Th2Ge (space group I4/mcm) | DFT-r2SCAN | volume: 28.0 Å³ per atom
Li2HgBi (space group F-43m) | r2SCAN+rVV10 | volume: 22.4 Å³ per atom
Ag2CdSiTe2Se2 (space group C2) | r2SCAN+rVV10 | volume: 28.1 Å³ per atom
Sr2Si5N8 (space group Pmn2_1) | DFT-r2SCAN | volume: 12.1 Å³ per atom
IrSb2 (space group P2_1/c) | DFT-r2SCAN | volume: 22.4 Å³ per atom
Li4BiInO6 (space group C2) | DFT-r2SCAN | volume: 10.5 Å³ per atom
Zn2Sn2SbAs3 (space group C2) | r2SCAN+rVV10 | volume: 26.4 Å³ per atom
Ag3TaTe4 (space group P-43m) | r2SCAN+rVV10 | volume: 32.0 Å³ per atom